Calculated properties

rhombohedral Ga2 Ge1 Te4 (R-3m, rhombohedral) by r2SCAN+D3(BJ) (remark: doubtful: two programs disagree under rev-vdW-DF2) → length of lattice vector c 42.62 Å
trigonal Ga2 O6 Sc1 Y1 (P-3m1, trigonal), biaxially strained by +1.5% in the (10-10) plane by DFT (r2SCAN) → length of lattice vector c 11.87 Å, volumetric mass density 5.149 g/cc, mean nearest-neighbor separation 1.995 Å, smallest first-neighbour distance of gallium 1.935 Å, longest Ga bond length in the first coordination shell 1.971 Å, out-of-plane strain ε⊥ for the (10-10) orientation -1.505 %
tetragonal Hf1 O6 Pb2 Sn1 (I4/m, tetragonal), biaxially strained by -1.6% in the (100) plane by DFT-PBEsol → length of lattice vector c 8.122 Å, volumetric mass density 10.08 g/cc, mean nearest-neighbor separation 2.157 Å, smallest first-neighbour distance of lead 2.609 Å, longest Pb bond length in the first coordination shell 3.151 Å, out-of-plane strain ε⊥ for the (100) orientation 1.476 %
tetragonal Hf3 O8 Zr1 (I-42m, tetragonal), biaxially strained by +1.2% in the (100) plane by DFT-PBE → length of lattice vector c 10.61 Å, volumetric mass density 9.061 g/cc, mean nearest-neighbor separation 2.062 Å, smallest first-neighbour distance of oxygen 2.055 Å, longest O bond length in the first coordination shell 2.082 Å, out-of-plane strain ε⊥ for the (100) orientation -0.441 %
trigonal As5 Ga6 P1 (P3m1, trigonal), biaxially strained by -1.2% in the (10-10) plane by DFT (r2SCAN) → length of lattice vector c 19.40 Å, volumetric mass density 5.201 g/cc, mean nearest-neighbor separation 2.411 Å, smallest first-neighbour distance of arsenic 2.425 Å, longest As bond length in the first coordination shell 2.443 Å, out-of-plane strain ε⊥ for the (10-10) orientation 0.647 %
tetragonal tungsten triselenide (WSe3) (P4/nmm, tetragonal) by DFT-PBEsol (remark: doubtful) → length of lattice vector c 6.074 Å
hexagonal Fe1 Nb1 Se4 (P-6m2, hexagonal), under uniaxial strain of +1.5% in the [11-20] direction by rev-vdW-DF2 → length of lattice vector c 12.20 Å, volumetric mass density 6.294 g/cc, mean nearest-neighbor separation 2.506 Å, smallest first-neighbour distance of iron 2.422 Å, longest Fe bond length in the first coordination shell 2.432 Å, mean ε_trans -0.362 %
tetragonal Al2 Ga1 (I4/mmm, tetragonal), at p = 2.5 GPa by DFT-PBEsol (remark: doubtful) → length of lattice vector c 11.70 Å